Relaxed structures from a DFT study of Mo3Si (Pm-3n); Cr3Si-type structure, in tension along [110]

They can include metastable forms, forms that only their symmetry keeps from distorting, and reference structures, such as a clean host or a free molecule. Many lattices were held, and may come from another functional.

The crystal (Mo3Si), relaxed in r2SCAN with its tensile strain held at 1% and its other strains free:
{"group": "Cccm", "cell": {"a": 6.881, "b": 6.977, "c": 4.876}, "sites": [["Mo", "4b", 0, 0.5, 0.25], ["Mo", "8l", 0.1249, 0.1252, 0.5], ["Si", "4e", 0.25, 0.25, 0]]}

The crystal (Mo3Si), relaxed in r2SCAN with its tensile strain held at 2.5% and its other strains free:
{"group": "Cccm", "cell": {"a": 6.843, "b": 7.081, "c": 4.862}, "sites": [["Mo", "4b", 0, 0.5, 0.25], ["Mo", "8l", 0.1246, 0.1255, 0.5], ["Si", "4e", 0.25, 0.25, 0]]}

The crystal (Mo3Si), relaxed in r2SCAN with its tensile strain held at 5% and its other strains free:
{"group": "Cccm", "cell": {"a": 6.784, "b": 7.254, "c": 4.84}, "sites": [["Mo", "4b", 0, 0.5, 0.25], ["Mo", "8l", 0.124, 0.1259, 0.5], ["Si", "4e", 0.25, 0.25, 0]]}

The crystal (Mo3Si), relaxed in r2SCAN with its tensile strain held at 7.5% and its other strains free:
{"group": "Cccm", "cell": {"a": 6.729, "b": 7.426, "c": 4.818}, "sites": [["Mo", "4b", 0, 0.5, 0.25], ["Mo", "8l", 0.1235, 0.1263, 0.5], ["Si", "4e", 0.25, 0.25, 0]]}

The crystal (Mo3Si), relaxed in r2SCAN with its tensile strain held at 10% and its other strains free:
{"group": "Cccm", "cell": {"a": 6.677, "b": 7.599, "c": 4.798}, "sites": [["Mo", "4b", 0, 0.5, 0.25], ["Mo", "8l", 0.1229, 0.1267, 0.5], ["Si", "4e", 0.25, 0.25, 0]]}

The crystal (Mo3Si), relaxed in r2SCAN with its tensile strain held at 12.5% and its other strains free:
{"group": "Cccm", "cell": {"a": 6.623, "b": 7.772, "c": 4.776}, "sites": [["Mo", "4b", 0, 0.5, 0.25], ["Mo", "8l", 0.122, 0.1272, 0.5], ["Si", "4e", 0.25, 0.25, 0]]}

The crystal (Mo3Si), relaxed in r2SCAN with its tensile strain held at 15% and its other strains free:
{"group": "Cccm", "cell": {"a": 6.569, "b": 7.944, "c": 4.753}, "sites": [["Mo", "4b", 0, 0.5, 0.25], ["Mo", "8l", 0.1209, 0.1278, 0.5], ["Si", "4e", 0.25, 0.25, 0]]}

The crystal (Mo3Si), relaxed in r2SCAN with its tensile strain held at 17.5% and its other strains free:
{"group": "Cccm", "cell": {"a": 6.518, "b": 8.117, "c": 4.729}, "sites": [["Mo", "4b", 0, 0.5, 0.25], ["Mo", "8l", 0.1198, 0.1285, 0.5], ["Si", "4e", 0.25, 0.25, 0]]}

The crystal (Mo3Si), relaxed in r2SCAN with its tensile strain held at 20% and its other strains free:
{"group": "Cccm", "cell": {"a": 6.473, "b": 8.29, "c": 4.708}, "sites": [["Mo", "4b", 0, 0.5, 0.25], ["Mo", "8l", 0.1191, 0.129, 0.5], ["Si", "4e", 0.25, 0.25, 0]]}

The crystal (Mo3Si), relaxed in r2SCAN with its tensile strain held at 22.5% and its other strains free:
{"group": "Cccm", "cell": {"a": 6.43, "b": 8.462, "c": 4.687}, "sites": [["Mo", "4b", 0, 0.5, 0.25], ["Mo", "8l", 0.1187, 0.1294, 0.5], ["Si", "4e", 0.25, 0.25, 0]]}

The crystal (Mo3Si), relaxed in r2SCAN with its tensile strain held at 27.5% and its other strains free:
{"group": "Cccm", "cell": {"a": 6.346, "b": 8.808, "c": 4.648}, "sites": [["Mo", "4b", 0, 0.5, 0.25], ["Mo", "8l", 0.1185, 0.1298, 0.5], ["Si", "4e", 0.25, 0.25, 0]]}

The crystal (Mo3Si), relaxed in r2SCAN with its tensile strain held at 30% and its other strains free:
{"group": "Cccm", "cell": {"a": 6.305, "b": 8.981, "c": 4.629}, "sites": [["Mo", "4b", 0, 0.5, 0.25], ["Mo", "8l", 0.1187, 0.1297, 0.5], ["Si", "4e", 0.25, 0.25, 0]]}

The crystal (Mo3Si), relaxed in r2SCAN with its tensile strain held at 32.5% and its other strains free:
{"group": "Cccm", "cell": {"a": 6.262, "b": 9.153, "c": 4.611}, "sites": [["Mo", "4b", 0, 0.5, 0.25], ["Mo", "8l", 0.1191, 0.1293, 0.5], ["Si", "4e", 0.25, 0.25, 0]]}

The crystal (Mo3Si), relaxed in r2SCAN with its tensile strain held at 25% and its other strains free:
{"group": "Cccm", "cell": {"a": 6.386, "b": 8.635, "c": 4.667}, "sites": [["Mo", "4b", 0, 0.5, 0.25], ["Mo", "8l", 0.1186, 0.1295, 0.5], ["Si", "4e", 0.25, 0.25, 0]]}

The crystal (Mo3Si), relaxed in PBEsol with its tensile strain held at 1% and its other strains free:
{"group": "Cccm", "cell": {"a": 6.849, "b": 6.946, "c": 4.854}, "sites": [["Mo", "4b", 0, 0.5, 0.25], ["Mo", "8l", 0.1249, 0.1252, 0], ["Si", "4f", 0.25, 0.25, 0.5]]}

The crystal (Mo3Si), relaxed in PBEsol with its tensile strain held at 2.5% and its other strains free:
{"group": "Cccm", "cell": {"a": 6.809, "b": 7.049, "c": 4.841}, "sites": [["Mo", "4b", 0, 0.5, 0.25], ["Mo", "8l", 0.1246, 0.1254, 0], ["Si", "4f", 0.25, 0.25, 0.5]]}

The crystal (Mo3Si), relaxed in PBEsol with its tensile strain held at 5% and its other strains free:
{"group": "Cccm", "cell": {"a": 6.749, "b": 7.221, "c": 4.819}, "sites": [["Mo", "4b", 0, 0.5, 0.25], ["Mo", "8l", 0.124, 0.1259, 0.5], ["Si", "4e", 0.25, 0.25, 0]]}

The crystal (Mo3Si), relaxed in PBEsol with its tensile strain held at 7.5% and its other strains free:
{"group": "Cccm", "cell": {"a": 6.693, "b": 7.393, "c": 4.798}, "sites": [["Mo", "4b", 0, 0.5, 0.25], ["Mo", "8l", 0.1235, 0.1263, 0.5], ["Si", "4e", 0.25, 0.25, 0]]}

The crystal (Mo3Si), relaxed in PBEsol with its tensile strain held at 10% and its other strains free:
{"group": "Cccm", "cell": {"a": 6.64, "b": 7.564, "c": 4.777}, "sites": [["Mo", "4b", 0, 0.5, 0.25], ["Mo", "8l", 0.1229, 0.1267, 0], ["Si", "4f", 0.25, 0.25, 0.5]]}

The crystal (Mo3Si), relaxed in PBEsol with its tensile strain held at 12.5% and its other strains free:
{"group": "Cccm", "cell": {"a": 6.585, "b": 7.736, "c": 4.754}, "sites": [["Mo", "4b", 0, 0.5, 0.25], ["Mo", "8l", 0.122, 0.1271, 0.5], ["Si", "4e", 0.25, 0.25, 0]]}

The crystal (Mo3Si), relaxed in PBEsol with its tensile strain held at 15% and its other strains free:
{"group": "Cccm", "cell": {"a": 6.53, "b": 7.908, "c": 4.731}, "sites": [["Mo", "4b", 0, 0.5, 0.25], ["Mo", "8l", 0.121, 0.1276, 0.5], ["Si", "4e", 0.25, 0.25, 0]]}

The crystal (Mo3Si), relaxed in PBEsol with its tensile strain held at 17.5% and its other strains free:
{"group": "Cccm", "cell": {"a": 6.479, "b": 8.08, "c": 4.708}, "sites": [["Mo", "4b", 0, 0.5, 0.25], ["Mo", "8l", 0.1201, 0.128, 0], ["Si", "4f", 0.25, 0.25, 0.5]]}

The crystal (Mo3Si), relaxed in PBEsol with its tensile strain held at 20% and its other strains free:
{"group": "Cccm", "cell": {"a": 6.434, "b": 8.252, "c": 4.687}, "sites": [["Mo", "4b", 0, 0.5, 0.25], ["Mo", "8l", 0.1197, 0.1281, 0.5], ["Si", "4e", 0.25, 0.25, 0]]}

The crystal (Mo3Si), relaxed in PBEsol with its tensile strain held at 22.5% and its other strains free:
{"group": "Cccm", "cell": {"a": 6.389, "b": 8.424, "c": 4.665}, "sites": [["Mo", "4b", 0, 0.5, 0.25], ["Mo", "8l", 0.1194, 0.1282, 0.5], ["Si", "4e", 0.25, 0.25, 0]]}

The crystal (Mo3Si), relaxed in PBEsol with its tensile strain held at 27.5% and its other strains free:
{"group": "Cccm", "cell": {"a": 6.305, "b": 8.768, "c": 4.624}, "sites": [["Mo", "4b", 0, 0.5, 0.25], ["Mo", "8l", 0.1195, 0.1275, 0.5], ["Si", "4e", 0.25, 0.25, 0]]}

The crystal (Mo3Si), relaxed in PBEsol with its tensile strain held at 30% and its other strains free:
{"group": "Cccm", "cell": {"a": 6.258, "b": 8.94, "c": 4.603}, "sites": [["Mo", "4b", 0, 0.5, 0.25], ["Mo", "8l", 0.1193, 0.1228, 0.5], ["Si", "4e", 0.25, 0.25, 0]]}

The crystal (Mo3Si), relaxed in PBEsol with its tensile strain held at 25% and its other strains free:
{"group": "Cccm", "cell": {"a": 6.345, "b": 8.596, "c": 4.645}, "sites": [["Mo", "4b", 0, 0.5, 0.25], ["Mo", "8l", 0.1193, 0.1276, 0.5], ["Si", "4e", 0.25, 0.25, 0]]}

The crystal (Mo3Si), relaxed in RPBE with its tensile strain held at 1% and its other strains free:
{"group": "Cccm", "cell": {"a": 6.941, "b": 7.038, "c": 4.918}, "sites": [["Mo", "4b", 0, 0.5, 0.25], ["Mo", "8l", 0.1249, 0.1252, 0.5], ["Si", "4e", 0.25, 0.25, 0]]}

The crystal (Mo3Si), relaxed in RPBE with its tensile strain held at 2.5% and its other strains free:
{"group": "Cccm", "cell": {"a": 6.902, "b": 7.143, "c": 4.905}, "sites": [["Mo", "4b", 0, 0.5, 0.25], ["Mo", "8l", 0.1246, 0.1255, 0.5], ["Si", "4e", 0.25, 0.25, 0]]}

The crystal (Mo3Si), relaxed in RPBE with its tensile strain held at 5% and its other strains free:
{"group": "Cccm", "cell": {"a": 6.843, "b": 7.317, "c": 4.883}, "sites": [["Mo", "4b", 0, 0.5, 0.25], ["Mo", "8l", 0.124, 0.126, 0.5], ["Si", "4e", 0.25, 0.25, 0]]}

The crystal (Mo3Si), relaxed in RPBE with its tensile strain held at 7.5% and its other strains free:
{"group": "Cccm", "cell": {"a": 6.786, "b": 7.491, "c": 4.861}, "sites": [["Mo", "4b", 0, 0.5, 0.25], ["Mo", "8l", 0.1234, 0.1265, 0.5], ["Si", "4e", 0.25, 0.25, 0]]}

The crystal (Mo3Si), relaxed in RPBE with its tensile strain held at 10% and its other strains free:
{"group": "Cccm", "cell": {"a": 6.733, "b": 7.665, "c": 4.84}, "sites": [["Mo", "4b", 0, 0.5, 0.25], ["Mo", "8l", 0.1227, 0.127, 0.5], ["Si", "4e", 0.25, 0.25, 0]]}

The crystal (Mo3Si), relaxed in RPBE with its tensile strain held at 12.5% and its other strains free:
{"group": "Cccm", "cell": {"a": 6.678, "b": 7.839, "c": 4.818}, "sites": [["Mo", "4b", 0, 0.5, 0.25], ["Mo", "8l", 0.1218, 0.1277, 0.5], ["Si", "4e", 0.25, 0.25, 0]]}

The crystal (Mo3Si), relaxed in RPBE with its tensile strain held at 15% and its other strains free:
{"group": "Cccm", "cell": {"a": 6.625, "b": 8.014, "c": 4.795}, "sites": [["Mo", "4b", 0, 0.5, 0.25], ["Mo", "8l", 0.1207, 0.1284, 0.5], ["Si", "4e", 0.25, 0.25, 0]]}

The crystal (Mo3Si), relaxed in RPBE with its tensile strain held at 17.5% and its other strains free:
{"group": "Cccm", "cell": {"a": 6.575, "b": 8.188, "c": 4.77}, "sites": [["Mo", "4b", 0, 0.5, 0.25], ["Mo", "8l", 0.1197, 0.129, 0.5], ["Si", "4e", 0.25, 0.25, 0]]}

The crystal (Mo3Si), relaxed in RPBE with its tensile strain held at 20% and its other strains free:
{"group": "Cccm", "cell": {"a": 6.53, "b": 8.362, "c": 4.749}, "sites": [["Mo", "4b", 0, 0.5, 0.25], ["Mo", "8l", 0.1192, 0.1294, 0.5], ["Si", "4e", 0.25, 0.25, 0]]}

The crystal (Mo3Si), relaxed in RPBE with its tensile strain held at 22.5% and its other strains free:
{"group": "Cccm", "cell": {"a": 6.485, "b": 8.536, "c": 4.729}, "sites": [["Mo", "4b", 0, 0.5, 0.25], ["Mo", "8l", 0.1189, 0.1295, 0.5], ["Si", "4e", 0.25, 0.25, 0]]}

The crystal (Mo3Si), relaxed in RPBE with its tensile strain held at 30% and its other strains free:
{"group": "Cccm", "cell": {"a": 6.359, "b": 9.059, "c": 4.67}, "sites": [["Mo", "4b", 0, 0.5, 0.25], ["Mo", "8l", 0.119, 0.1287, 0.5], ["Si", "4e", 0.25, 0.25, 0]]}

The crystal (Mo3Si), relaxed in RPBE with its tensile strain held at 32.5% and its other strains free:
{"group": "Cccm", "cell": {"a": 6.325, "b": 9.233, "c": 4.653}, "sites": [["Mo", "4b", 0, 0.5, 0.25], ["Mo", "8l", 0.115, 0.1168, 0.5], ["Si", "4e", 0.25, 0.25, 0]]}

The crystal (Mo3Si), relaxed in RPBE with its tensile strain held at 27.5% and its other strains free:
{"group": "Cccm", "cell": {"a": 6.399, "b": 8.885, "c": 4.688}, "sites": [["Mo", "4b", 0, 0.5, 0.25], ["Mo", "8l", 0.1187, 0.1287, 0], ["Si", "4f", 0.25, 0.25, 0.5]]}

The crystal (Mo3Si), relaxed in RPBE with its tensile strain held at 25% and its other strains free:
{"group": "Cccm", "cell": {"a": 6.443, "b": 8.711, "c": 4.708}, "sites": [["Mo", "4b", 0, 0.5, 0.25], ["Mo", "8l", 0.1188, 0.1296, 0.5], ["Si", "4e", 0.25, 0.25, 0]]}
